monoclinic zirconium titanium carbide ZrTiC in C2/m, (001) facet, 10.8-Å-thick slab by SOGGA => γ_surf 2.61 J/m2
trigonal RbGeO6I in P312, (11-20) facet, 10.1-Å-thick slab by LDA (remark: doubtful: it includes the strain energy of another functional's geometry) => γ_surf 1.01 J/m2
rhombohedral PtAu8Ag6 intermetallic in R-3, (10-11) facet, 11.7-Å-thick slab by HSE06 (remark: doubtful: it includes the strain energy of another functional's geometry) => γ_surf 0.85 J/m2
orthorhombic Fe2Ir intermetallic in Cmcm, (001) facet, 10.1-Å-thick slab by PET-OMat-S (machine-learned potential) (remark: not the ground state) => γ_surf 2.10 J/m2
tetragonal zirconium rhodium germanide Zr4RhGe in I422, (100) facet, 9.8-Å-thick slab by HISS+SOC (remark: doubtful: it includes the strain energy of another functional's geometry) => γ_surf 2.13 J/m2
orthorhombic barium indium antimonide BaInSb in Pnma, (100) facet, 8.2-Å-thick slab by mBEEF (remark: doubtful: it includes the strain energy of another functional's geometry) => γ_surf 0.65 J/m2
InGaBP3 in Cm, (010) surface, 9.1 Å film by HSE06 => γ_surf 0.63 J/m2
VWAsP in Pmn21, (100) surface, 9.8 Å film by PET-OMAD-S (machine-learned potential) => γ_surf 2.03 J/m2